Computed values

PBEsol run on HfTa₂B₂C₂ (space group P-6m2, no. 187) finished: theoretical density = 13.35 g/cm^3, formation energy ΔEcp relative to the most competing phases = 21 meV atom⁻¹, DOS at EF = 0.15 per eV per atom
r2SCAN run on LiBa₂B₅O₁₀ (space group P2₁/m, no. 11) finished: theoretical density = 3.93 g/cm^3, formation energy ΔEcp relative to the most competing phases = -21 meV atom⁻¹, atomisation energy per atom = 6.46 eV atom⁻¹
SCAN run on Ti₃Cd₂C₂ (space group R-3m, no. 166) finished: theoretical density = 6.54 g/cm^3, DOS at EF = 0.32 per eV per atom
r2SCAN run on Lu₃NbO₇ (space group P1, no. 1) finished: theoretical density = 8.82 g/cm^3, formation energy ΔEcp relative to the most competing phases = 24 meV atom⁻¹, atomisation energy per atom = 7.17 eV atom⁻¹